DFT results

Task: estimate the a learned potential, on a structure that the potential relaxed and DFT didn't result for tetragonal Ir₂Ni₅Ta₂Se in I4/mmm.
Answer: MLIP-relaxed volume (no DFT relaxation) 14.03 A^3/atom, MLIP formation energy (MLIP-relaxed structure, no DFT relaxation) -0.444 eV/atom and machine-learned force field energy above the hull of competing phases (MLFF-optimised geometry, not optimised by DFT) 23 meV atom⁻¹

Q: What does r2SCAN give for monoclinic NiMn₂VTiZr in Cm?
A: The V/N is 15.0 A^3/atom.

Q: What does r2SCAN give for Fe2ZrO5 in C2/c?
A: The altermagnetic (AM) stabilisation energy ΔE = min(E_non-AM) − min(E_AM) is -19.0 meV per magnetic atom.

Task: estimate the HSE06 fit to orders result for tetragonal VCaO₃ in P4mm (transition: Néel).
Answer: MFA antiferromagnetic ordering temperature T_N by total-energy mapping with the HSE06 hybrid functional 123 K, Curie-Weiss temperature from HSE06 energy mapping -142 K, width of the magnon spectrum from mapping HSE06 energies of magnetic orders onto a spin model 63 meV and spin-wave velocity (HSE06, total-energy mapping) 24.8 km s⁻¹

Task: estimate the r2SCAN+U result for SrZnNiO3 in Pmmn.
Answer: V/N 12.1 A^3/atom

Task: estimate the r2SCAN+rVV10 result for monoclinic Zn₃O₅C in P2/m.
Answer: calculated density 5.37 g cm⁻³, ΔE vs. competing phases 62 meV atom⁻¹ and E_coh 4.58 eV/atom

Q: What does r2SCAN+DMFT at 600 K with a fixed double counting give for trigonal Hg₂Cr₂C in P3̄m1 (double counting: fixed, bands: r2scan, kelvin: 600)?
A: The smaller of the magnetic-ion shares of the valence and conduction band edge states in DMFT, taken as 0 when no gap exists or a wide band sets it is 0.00 %.

Task: estimate the PBEsol result for tetragonal VLuGe in I4/mmm.
Answer: shear modulus 43 GPa and Young's modulus 115 GPa

Q: What does r2SCAN give for monoclinic AgSbS₂ in P2₁/c?
A: The formation enthalpy is -0.24 eV/atom.
Measurements on AgSbS2 (phase not stated) find a formation enthalpy of -103 kJ/mol (298 K, EMF).

Q: What does r2SCAN give for tetragonal Al₄Pt₇Y in I4/mmm?
A: The calculated density is 14.09 g cm⁻³, the ΔE vs. competing phases is 49 meV atom⁻¹, the E_coh is 5.94 eV/atom and the density of states at the Fermi energy is 0.32 per eV per atom.

Task: estimate the r2SCAN result for Hg2ZnSe2Br2 in C2.
Answer: bulk modulus K 18 GPa

Q: What does r2SCAN give for tetragonal Cu₂FeMg in P4/nmm (remark: the magnetic order is undecided)?
A: The net magnetic moment μ is 0.70 μ_B/atom.

Q: What does r2SCAN+rVV10 give for rhombohedral Th₃Sm₅Sb₈ in R3̄m (remark: 4f moments left out)?
A: The net magnetic moment μ is 0.00 μ_B/atom.

Task: estimate the r2SCAN+rVV10 result for Li4ZrO3(O2) in C2/m.
Answer: computed band gap 3.29 eV

Q: What does r2SCAN give for orthorhombic IrNiO₄ in Cmmm?
A: The calculated density is 8.59 g cm⁻³, the ΔE vs. competing phases is 3 meV atom⁻¹, the E_coh is 4.82 eV/atom and the density of states at the Fermi energy is 0.26 per eV per atom.

Task: estimate the r2SCAN result for monoclinic Co₄Nb₅Ge in C2/m (remark: the magnetic order is undecided).
Answer: net magnetic moment μ 0.29 μ_B/atom